First-principles data

Cs1 F6 Ge1 Rb1 [No. 149] by DFT (r2SCAN) -> me* 0.59 m0
Fe3TiSn2(PO4)6 [R3] by r2SCAN+U -> me* 29.00 m0
Fr2Ga2As2Se [C2/m] by r2SCAN+rVV10 -> me* 0.29 m0
As1 F1 Fe1 Na1 O4 [No. 15] by r2SCAN+U -> me* 16.00 m0
Ag1 In3 Se5 [No. 1] by r2SCAN+rVV10 -> me* 0.13 m0
Cl8 Mg1 Mn2 Pb1 [No. 10] by r2SCAN+U+rVV10 -> me* 6.10 m0
Mg3Te4O11 [P-1] by DFT (r2SCAN) -> me* 1.10 m0
K1 Mn1 Np1 Te3 [No. 11] by r2SCAN+rVV10 -> me* 3.10 m0
rhombohedral BaTiO3 by DFT (r2SCAN) -> me* 1.70 m0 [expt.: BaTiO3 (phase not stated): electron mass = 10 m_e (smallest effective mass, slightly oxygen-deficient)]
Au1 I4 O12 Rb1 [No. 5] by DFT (r2SCAN) -> me* 6.20 m0
Na(NO3)2(O2) [P-1] by r2SCAN+rVV10 -> me* 15.00 m0
Br12 Cl1 La7 [No. 148] by r2SCAN+rVV10 -> me* 1.50 m0
C7H3NO4Pb [No. 14] by r2SCAN+rVV10 -> me* 7.50 m0
chromatite (CaCrO4) by DFT (r2SCAN) -> me* 1.50 m0
Rb2PtCl4F2 [I4/mmm] by r2SCAN+rVV10 -> me* 0.87 m0
Bi2NiMnO6 [R3] by r2SCAN+U -> me* 0.70 m0
Po2 Rb3 S2 Ta1 [No. 42] by r2SCAN+rVV10 -> me* 1.10 m0
Al2 O14 P4 Sr1 [No. 2] by DFT (r2SCAN) -> me* 0.65 m0
Li1 Np2 Te6 Tl3 [No. 12] by r2SCAN+rVV10 -> me* 6.30 m0
Ca3CrN4 [Pbca] by DFT (r2SCAN) -> me* 1.90 m0
C7H11NNiO8 [No. 2] by r2SCAN+U+rVV10 -> me* 3.70 m0
C20H26N4O6 [No. 2] by r2SCAN+rVV10 -> me* 3.00 m0
F9 Na2 Pb1 Rb3 [No. 164] by DFT (r2SCAN) -> me* 1.60 m0
Ga2 Gd4 O9 [No. 14] by DFT (r2SCAN) -> me* 0.50 m0